Calculated properties

When a (301)-oriented cubic Na3SrTa4O12 surface in Im-3, cubic is calculated with r2SCAN, the surface energy is 1.48 J/m².
When a (211)-oriented triclinic Cs2SnTe3 surface in P-1, triclinic is calculated with r2SCAN, the surface energy is 0.10 J/m².
We ran r2SCAN on the (0001) surface of YAl2Si2 in P-3m1 and found that its surface energy is 0.88 J/m².
When a (11-2)-oriented monoclinic Sr2CuPaO6 surface in P2_1/c, monoclinic is calculated with r2SCAN, the surface energy is 1.05 J/m².
We ran r2SCAN on a (221)-oriented orthorhombic La3AlO6 surface in Cmc2_1, orthorhombic (remark: may be polar) and found that its surface energy is 1.02 J/m².
When a (10-1)-oriented monoclinic CrMnSi2 surface in P2_1, monoclinic is calculated with r2SCAN+rVV10, the surface energy is 2.30 J/m².
We ran r2SCAN+rVV10 on a (110)-oriented tetragonal PbCdI4 surface in I4_1/a, tetragonal and found that its surface energy is 0.22 J/m².
We ran r2SCAN+rVV10 on a (010)-oriented orthorhombic AlOI surface in Pca2_1, orthorhombic and found that its surface energy is 0.13 J/m².
We ran r2SCAN on the (201) surface of YPtAlO5 in Pbam and found that its surface energy is 1.53 J/m².
When a (311)-oriented sulvanite-type Cu3TaS4 surface is calculated with r2SCAN (remark: may be polar), the surface energy is 0.68 J/m².
We ran PBEsol on the (111) surface of CaSn in Cmcm and found that its surface energy is 0.61 J/m².
When a (101)-oriented tetragonal TiFe5Si2 surface in P4/mmm, tetragonal is calculated with r2SCAN, the surface energy is 2.43 J/m².
We ran r2SCAN on a (102)-oriented tetragonal Pd3PbSn5 surface in P4/nmm, tetragonal and found that its surface energy is 0.61 J/m².
When a (111)-oriented orthorhombic-I HfO2 surface in Pbca, orthorhombic is calculated with r2SCAN, the surface energy is 1.63 J/m².
When a (010)-oriented orthorhombic PbGd2ZrO7 surface in Imma, orthorhombic is calculated with r2SCAN, the surface energy is 1.28 J/m².
We ran r2SCAN on a (100)-oriented tetragonal Ni3CuZn4 surface in P4/mmm, tetragonal (without spin polarization) and found that its surface energy is 1.75 J/m².
We ran r2SCAN on the (11-24) surface of CaSiTeO6 in P6322 and found that its surface energy is 1.14 J/m².
When a (001)-oriented monoclinic Sn9As6OS2 surface in Cm, monoclinic is calculated with r2SCAN, the surface energy is 0.33 J/m².
When a (11-20)-oriented hexagonal Na2Th3Ge3 surface in P6_3/mcm, hexagonal is calculated with r2SCAN+rVV10, the surface energy is 1.00 J/m².
We ran PBEsol on the (10-12) surface plane of breithauptite (NiSb) in P6_3/mmc, hexagonal (without spin polarization) and found that its surface energy is 1.12 J/m².
When a (0001)-oriented V2AlC MAX phase surface in P6_3/mmc, hexagonal is calculated with r2SCAN, the surface energy is 2.50 J/m².
When a (001)-oriented monoclinic Cu2HgSiSeS3 surface in Cm, monoclinic is calculated with r2SCAN, the surface energy is 0.34 J/m².
When the (021) surface of Ba4Sb2Te in Cc is calculated with r2SCAN+rVV10, the surface energy is 0.62 J/m².
When a (10-11)-oriented hexagonal ThGe surface in P6_3/mmc, hexagonal is calculated with r2SCAN, the surface energy is 1.34 J/m².
When a (001)-oriented CaFe2O4-type BaLa2O4 surface is calculated with r2SCAN+rVV10, the surface energy is 0.83 J/m².
We ran PBEsol on the (051) surface of Hf3Ir2CuInSb2 in Imm2 (remark: may be polar) and found that its surface energy is 1.84 J/m².
We ran r2SCAN+rVV10 on a (010)-oriented orthorhombic Li2HgSn2F12 surface in Cmm2, orthorhombic and found that its surface energy is 0.36 J/m².
When a (10-13)-oriented trigonal FeRh3Zn2 surface in P-3m1, trigonal is calculated with r2SCAN, the surface energy is 2.16 J/m².
We ran r2SCAN on a (0001)-oriented hexagonal NiZn3 surface in P6_3/mmc, hexagonal (without spin polarization) and found that its surface energy is 1.18 J/m².
When a (310)-oriented tetragonal LaNbO4 surface in I4_1/amd, tetragonal is calculated with r2SCAN+rVV10, the surface energy is 0.83 J/m².
We ran r2SCAN on a (101)-oriented monoclinic Li2ZnSnSe2S2 surface in P2_1, monoclinic and found that its surface energy is 0.32 J/m².
When the (011) surface of Li6O2Te in Pnma is calculated with r2SCAN, the surface energy is 0.62 J/m².